With r²SCAN, we obtain for an O atom (bonded to 1 In, 1 Ga and 1 Zn; 3.04 Å from the defect) at an O vacancy (charge 0; the missing O was bonded to 2 Ga and 1 Zn; nearest metals Ga at 1.4 Å, Zn at 1.4 Å, Ga at 2.1 Å, Zn at 3.5 Å and Zn at 3.6 Å) in amorphous InGaZnO4 quenched at 3 K/ps (remark: such values missed their lab check; a learned potential made the glass) a ¹⁷O quadrupolar coupling constant C_Q of 3.36 MHz and a quadrupolar asymmetry parameter ηQ of 0.52.